First-principles data

1. gallium nitride (GaN), substitutional As impurity at the Ga site (As_Ga), charge +2, atom: Ga with 4 N at 1.92 to 2.04 Å, 3.2 Å from the defect: PBEsol ΔSCF on r²SCAN geometries (remark: such values missed their lab check, which had only other elements) E_B(Ga 2p) − E_B(Ga 2p, perfect crystal) 0.94 eV
2. amorphous Si2N2O at surface coverages of 1.7 nm⁻² for NH2, 3.4 nm⁻² for OH and 3.4 nm⁻² for NH, band of the O-H stretch of hydrogen-bonded OH bonded to Si (the higher in wavenumber of 2 such; one mode per cell), lateral cell size 1.2 nm²: DFT (PBEsol) (remark: not checked against measurements; one small patch, and a learned potential made the glass) I_IR per cell (E ⊥ surface) 4.2 km/mol
3. amorphous Si3N4 with surface densities of 4.3 NH2 and 4.3 NH per nm², HfCl4 adsorbed on a full inhibitor layer of hexafluoroacetylacetone (enol) (bound by Hhfac + NH2* → C5HO2F6* + NH3; 1.7 per nm²), less one molecule per cell,, lateral cell area: 1.16 nm²: transition-state theory on r²SCAN+rVV10 (remark: not checked against measurements; one patch of a glass that a learned potential made; the slab has a lower form; with estimated vibrations) Arrhenius activation energy of molecular desorption at 250 °C 1.81 eV, log10(ν_des / s⁻¹) for desorption of the intact molecule at 250 °C 17.5, common logarithm of k_des in s⁻¹ for the molecularly adsorbed species leaving intact at 150 °C -4.1, common logarithm of k_des in s⁻¹ for the molecularly adsorbed species leaving intact at 250 °C 0.0, common logarithm of k_des in s⁻¹ for the molecularly adsorbed species leaving intact at 350 °C 2.8
4. added oxygen atom in amorphous Ta2N, zero-point energy omitted, average of the model structures: PBEsol on rescaled r²SCAN geometries (remark: not checked against measurements; for H in metallic glasses such barriers are mostly above the measured ones; a learned potential made the glass) per-atom activation energy of the permeation coefficient with spin-triplet O2 gas as the reference -2.09 eV
5. gaseous RuI4, name: ruthenium tetraiodide: PBE0-D3(BJ)//ωB97X-D3(BJ) (remark: not checked against measurements) VIE 8.13 eV, adiabatic ionisation energy 8.20 eV
6. reaction Mo((CH3)3CN)2(N(CH3)2)2* + H* → Mo((CH3)3CN)2(N(CH3)2)* + HN(CH3)2* on Si-terminated Mo3Si(110): harmonic transition-state theory on RPBE//rev-vdW-DF2 (remark: a lower path, on which other bonds change too, may exist) log₁₀(k_1/s⁻¹), forward step, per site with θ = 1 for each adsorbed reactant, T = 200 °C 4.4, log₁₀(k_1/s⁻¹), forward step, per site with θ = 1 for each adsorbed reactant, T = 300 °C 6.2, log₁₀(k_1/s⁻¹), forward step, per site with θ = 1 for each adsorbed reactant, T = 400 °C 7.5, log10 of the reverse reaction rate per site in s⁻¹ at unit coverages and 300 °C -7.3
7. the gas-phase dissociation nacnac⁺ (rearranged) → CH3NC(CH3)CHCCH3⁺ (rearranged) + NMe, parent molecule: the neutral radical of the N,N'-dimethyl-2,4-pentanediiminato ligand: ωB97M-V//ωB97X-D3(BJ) (remark: not checked against measurements) dissociation energy D_0 4.80 eV
8. O-covered Mo(110) (0.50 ML, threefold sites, 2×1), Zr atom (bonded to 4 N, and to 2 O of the surface) of intact adsorbed Zr(NMe2)4, adsorbed at an areal density of 0.89/nm²: r²SCAN ΔSCF on r²SCAN+rVV10 geometries (remark: its lab check passed, but had no case like this; partly dissociated, with a bond stretched by over 18%; its calibration, in a metal, may not carry over; less sure for a transition metal in a compound) Fermi-referenced Zr 3d5/2 XPS binding energy calibrated to a single measured peak 180.82 eV
9. gas-phase reaction IrCp(C2H4)(CO) → IrCp(C2H4) + CO: a collision-limit estimate on ωB97M(2)//PBE0-D3(BJ) (remark: not checked against measurements) upper-limit estimate of log10(k_∞ / s⁻¹) at T = 200 °C -10.2, upper-limit estimate of log10(k_∞ / s⁻¹) at T = 300 °C -5.3, upper-limit estimate of log10(k_∞ / s⁻¹) at T = 400 °C -1.8
10. CrF3(OH)(H2O)2⁻ (aq), octahedral, S = 3/2: B3LYP-D4/C-PCM with 12 explicit outer waters average first-shell Cr–F distance 1.924 angstrom, mean chromium–oxygen distance for coordinated OH⁻ 1.939 angstrom, mean Cr–O(aqua) distance 2.064 angstrom, number of H-bonds donated by the solute to the outer waters 5, count of accepted hydrogen bonds from outer-sphere water 8
11. HfO2 in the amorphous state, reaction Hf-O + H2 → Hf-H + H-O of one molecule with one Hf-O bond, single typical site: bond length 2.2 Å, Hf under attack with 8 O neighbors, departing O with 3 Hf neighbors and angles to the bond of 103° and 144°: r²SCAN on r²SCAN+rVV10 geometries (remark: barely checked against measurements; a learned potential made the glass; other bonds change too; probably about 0.2 eV too low, to judge by coupled cluster on molecules; the search is unsure in glasses with a metal; includes the molecule's move from another atom, where it may react more easily; the attacked bond doesn't fully break; a higher saddle may lie on the way) activation energy relative to the molecule's lowest-energy state next to the bond 2.25 eV
12. the reaction SiCl3OCH(CH3)2* → CH3CH(CH3)O* + SiCl3* on Si-terminated C49-TiSi2(021) (axes a < c < b): rev-vdW-DF2 (remark: not checked against measurements) energy change of the surface reaction, each species adsorbed on its own -0.96 eV
13. h-BN (space group P63/mmc), Ir on B's site: G0W0@r²SCAN + r²SCAN+rVV10 relaxation energies (remark: spin-orbit coupling matters here, and is left out; less sure for a partly filled d or f shell; the host's gap may be too narrow; not converged with the cell's size; not checked against measurements) ε(+/0) − E_v 1.87 eV, ε(0/-) − E_v 4.07 eV
14. MgSiO3 in the amorphous state, reaction Mg-O + H2O → Mg-OH + H-O of one molecule with one Mg-O bond, at one 1.91 Å bond chosen for a low-lying TS, where the attacked Mg has 5 O neighbors and the leaving O has 1 Si and 2 Mg, at 88° and 170° to the bond: r²SCAN+rVV10 (remark: not checked against measurements; a learned potential made the glass; other bonds change too; the search is unsure in glasses with a metal) E(pre-reaction complex) − E(empty glass) − E(free molecule) -1.45 eV
15. the reaction CH3CCH* → CH3CC* + H* on Ru(0001): rev-vdW-DF2 (remark: not checked against measurements) energy change of the surface reaction, each species adsorbed on its own -0.12 eV
16. oxygen vacancy with 2 incorporated hydrogen atoms near the interface of amorphous SiO2 on amorphous InGaZnO4, depth in a-InGaZnO4 = 6.4 Å, relative to interface 1: r2SCAN meta-GGA (remark: one site in one model; a metastable level in HSE06; the glass itself may hold the carrier; the passivant doesn't stay bonded at the defect; an unsure charge correction; its depth differs with its charge; the same calculation in HSE06 missed its lab check) ε(+3/+2) − E_VBM, a-InGaZnO4 0.58 eV
17. ZnO (space group P63mc), basal 90° Shockley partial, Burgers vector 1/3⟨1-100⟩, line along ⟨11-20⟩, glide plane (0001), core structure: glide set, unreconstructed, dipole array with cores 15 Å apart: HSE06 on r²SCAN geometries (remark: this method missed its lab check; the cell has little or no gap, so it may not be converged; an electronic state is unsure; bands overlap or are partly filled) energy of the highest occupied state above the bulk valence band maximum, taken over both cores, for a bulk band gap of 2.54 eV 1.73 eV, lowest unoccupied level relative to the bulk VBM (over both cores, bulk band gap 2.54 eV) 1.71 eV
18. reaction Ir(Me-amd)* → Ir(CH3NC(CH3)NCH2)* + H* on Al/Ir-terminated IrAl(110), Me-amd: N,N'-dimethylacetamidinate: harmonic transition-state theory on RPBE//rev-vdW-DF2 log₁₀ of the forward rate constant k_f (s⁻¹) at 200 °C 5.1, log₁₀ of the forward rate constant k_f (s⁻¹) at 300 °C 6.3, log₁₀ of the forward rate constant k_f (s⁻¹) at 400 °C 7.1, log10 of the reverse reaction rate per site in s⁻¹ at unit coverages and 300 °C 9.7
19. amorphous InGaZnO4 (cooled at 3 K/ps), In atom (neighbours O at 2.12, 2.13, 2.18, 2.55 and 2.57 Å; H at 1.77 Å; nearest metal Ga at 3.31 Å; 1.77 Å from the defect) at an O vacancy holding one H (charge 0; as H on metal; the missing O was bonded to 1 In, 1 Ga and 2 Zn; nearest metals Ga at 1.8 Å, Zn at 2.1 Å, In at 2.4 Å, Zn at 2.5 Å and Ga at 3.5 Å): HSE06 on r²SCAN geometries (remark: a learned potential made the glass; it may ionize in a larger cell; this form is never the stable one in HSE06) spin-up minus spin-down s-electron count in the atomic PAW sphere 0.007 electrons, l = 1 projected spin population in the atom's PAW augmentation sphere 0.007 electrons, d-projected spin population within the atomic PAW sphere 0.002 electrons
20. alpha-alumina, interstitial Rh (Rh_i), total magnetic moment 1 μB for q = +2 and 2 μB for q = +1: DD-r²SCAN (remark: from an extrapolated curve; such barriers missed their lab check, and real ones can be far lower) height of the crossing point above the initial-state minimum in the configuration coordinate diagram, hole capture at q = +1 1.83 eV
21. Si0.5Ge0.5(100)-(2×1), with one H on each dimer atom, then modified (added HCl: 0.8 per nm²), recoil ejection of Cl from the surface, kick along the outward normal to the Cl atom, which has 1 Cl-Si bond to the surface and is outermost, 1.22 nm² cell at 0 K, one trajectory after a recoil of 4.99 eV: r²SCAN molecular dynamics displacement of Cl along the outward surface normal after 10.19 fs 0.51 angstrom, displacement of Cl along the outward surface normal after 22.48 fs 1.04 angstrom, displacement of Cl along the outward surface normal after 35.68 fs 1.51 angstrom, displacement of Cl along the outward surface normal after 53.28 fs 2.01 angstrom, displacement of Cl along the outward surface normal after 77.48 fs 2.54 angstrom
22. nickel monoaluminide (NiAl) (space group Pm-3m), substitutional Cr impurity at the Ni site (Cr_Ni): r2SCAN meta-GGA (remark: not checked against measurements) ΔE_f relative to the most stable Cr site (Ni-rich limit set by E_f = 0 for a native defect) 1.23 eV, ΔE_f relative to the most stable Cr site (Al-rich limit set by E_f = 0 for a native defect) 0.00 eV, E_f − E_f,min for Cr sites at mid-range chemical potentials 0.21 eV
23. InP (F-43m) with Bi on 3.12% of the P sites (6.1×10²⁰ cm⁻³), periodic array of neutral dopants, at the undoped r2SCAN+rVV10 lattice, no spin-orbit coupling: HSE06 on r²SCAN geometries (remark: not checked against measurements) number of free carriers per dopant atom in the host bands 0.00, computed E_g (undoped host) 1.393 eV, computed energy gap between the highest occupied and lowest unoccupied bands of the doped cell on the k-point mesh 1.281 eV
24. atomic I adsorbed on Ni-terminated δ-Ni2Si(100) (axes b < a < c): RPBE//rev-vdW-DF2 (remark: the same calculation in rev-vdW-DF2 missed its lab check) E_ad (negative = bound) -2.54 eV, E_form using HI gas and H2 gas as references -1.50 eV
25. substrate-free ZrO2 film with a thickness of 8 cation layers, cut parallel to the (011) plane of the polar Pca21 crystal, top and bottom surfaces each with 3 adsorbed HCl per 38 Å² cell, polar direction c: one-shot HSE06 on r²SCAN+rVV10 orbitals and geometries (remark: not checked against measurements; it may have no barrier to the lower form; some molecules are loosely bound and turn easily; sensitive to the arrangement of H; only metastable; the k-mesh can miss a band edge) electron affinity of the P+ face measured from the bulk E_C 3.12 eV, E_ea relative to the bulk conduction-band edge (negatively polarised face) 4.28 eV
26. F_i in a-In-Ga-Zn-O (In:Ga:Zn = 1:2:1), site where it relaxes to a fluoride ion in the -1 charge state, d(F–In) = 2.12 Å, d(F–Zn) = 2.14, 2.31 Å, E_F = E_C, μ_F = ½E(F2): DD-PBE0 (remark: a learned potential made the glass; not checked against measurements; one site in one model) defect formation energy E^f[X^q] for q = -1 -3.75 eV
27. pre-reaction complex of the gas-phase protolysis TaF5 + CH3OH → Ta(CH3O)F4 + HF, singlet spin state: PBE0-D3(BJ)//ωB97X-D3(BJ) (remark: not checked against measurements) enthalpy relative to the separated reactants at 298 K -98.2 kJ/mol
28. gas-phase reaction IrBr3 + SiH4 → IrHBr2 + SiH3Br: PBE0-D3(BJ) (remark: not checked against measurements; a ground state's spin is unsure) reaction enthalpy change, ΔH_rxn (298 K) -73.2 kJ/mol, ΔS of reaction at T = 298 K and p = 1 bar 16 J/(mol K)
29. wurtzite-structure AlN with 16.7% of its cation sites occupied by Gd, (0001) film, 0% biaxial strain, one Al40Gd8N48 SQS: r²SCAN+rVV10 density 4.521 g/cm³, effective polar phonon frequency perpendicular to c 589 cm^-1, ω_eff,∥ of the polar phonons (∥ c) 519 cm^-1
30. the aqueous conversion of [NbO(O2)2(H2O)2]⁻ (roughly pentagonal bipyramidal, singlet, ligand bound by 4 O) to [Nb(O2)2(OH)2]⁻ (pentagonal pyramidal, singlet, ligand bound by 4 O), balanced by liquid water; ligand, in any protonation state: peroxide: r²SCAN-D4/SMD//B3LYP-D4 with no outer waters (remark: not checked against measurements) ΔG°(25 °C) -11.8 kJ/mol
31. wurtzite-type AlN with calcium substituted on 12.5% and titanium on 12.5% of the cation sites, stress-free, single Al36Ca6Ti6N48 special quasirandom structure, lowest-barrier path found without constraints for polarization reversal in 48 formula units: DFT (PBEsol) (remark: not checked against measurements) energy barrier for polarization reversal 56.3 meV per formula unit
32. amorphous Ga-Zn oxide (Ga:Zn = 5:1), Ga atom (bonded to 4 O; to 5 O without the defect; 2.41 Å from the defect) at an O vacancy holding one H (charge +1; as H on metal; the missing O was bonded to 2 Ga and 2 Zn; nearest metals Ga at 1.9 Å, Zn at 2.0 Å, Zn at 2.3 Å, Ga at 2.4 Å and Ga at 3.2 Å): r2SCAN meta-GGA (remark: not checked against measurements; a learned potential made the glass; without the cell's charged background, about 0.2 eV higher per unit of positive charge; with the core hole its sign may differ) Ga 1s binding energy shift in the initial-state approximation, relative to the Ga mean in the pristine film 0.49 eV, change in the atom's initial-state Ga 1s binding energy on introducing the defect 0.51 eV